First-principles data

dissociation of adsorbed SiO into adsorbed O and Si on Mo(110) by rev-vdW-DF2 -> d(O–Si) at the transition state for the bond being cleaved 2.13 Å, transition-state imaginary-mode wavenumber with immobile slab atoms, sign dropped 208 1/cm, net Bader charge of the adsorbate at the transition state -1.05 e, zero-point energy correction to the forward activation energy -0.03 eV